Computed values

Task: estimate the HSE06@PBE result for a (100) slab of GaInP2 in Pmn21 (film thickness 8.1 Å).
Answer: conduction band minimum below the vacuum level 3.47 eV

Q: What does WC give for the (11-20) surface of InAlO3 in R3m (9.7 Å film)?
A: The conduction band minimum below the vacuum level is 4.38 eV.

Task: estimate the LDA result for a (010) slab of Ga2AlB3N6 in Cm (film thickness 12.9 Å) (remark: doubtful: the cells may differ in a second way, such as a distortion that only some of them made, so their differences needn't come from the stated change).
Answer: conduction band minimum below the vacuum level 3.35 eV

Q: What does PBEsol+D3(BJ) give for an isolated sheet of 2H-SnS2 (3 monolayers)?
A: The conduction band minimum below the vacuum level is 5.27 eV.
Measurements on SnS2 (P-3m1) find an electron affinity of 4.16 eV (single crystal, 300 K, slight surface contamination, possible band bending, XPS and IPES).

Q: What does LDA give for an isolated sheet of Ga2SeS (remark: doubtful)?
A: The conduction band minimum below the vacuum level is 4.08 eV.

Q: What does WC give for the (100) surface of HfTiO4 in C2/m (12.1 Å film)?
A: The conduction band minimum below the vacuum level is 4.30 eV.

Task: estimate the PBEsol result for the (11-20) surface of Al2PAs in P3m1 (9.8 Å film).
Answer: conduction band minimum below the vacuum level 3.97 eV

Task: estimate the PBE result for a (11-20) slab of AlTlSSe in R3m (film thickness 7.3 Å).
Answer: conduction band minimum below the vacuum level 4.26 eV

Task: estimate the PBE result for a (100) slab of Ga5P2As2Sb in I-4m2 (film thickness 4.0 Å).
Answer: conduction band minimum below the vacuum level 3.83 eV

Task: estimate the r²SCAN+rVV10 result for an isolated sheet of GaInSe3 in R3m (1 monolayer) (remark: doubtful).
Answer: conduction band minimum below the vacuum level 5.70 eV

Task: estimate the LDA result for a (110) slab of chalcopyrite InCuSe2 (film thickness 4.1 Å).
Answer: conduction band minimum below the vacuum level 4.27 eV
As measured, InCuSe2 (chalcopyrite, I-42d) has an electron affinity of 4.58 eV (300 K).

Task: estimate the PBE result for a (11-20) slab of GaInPAs in R3m (film thickness 12.4 Å).
Answer: conduction band minimum below the vacuum level 4.12 eV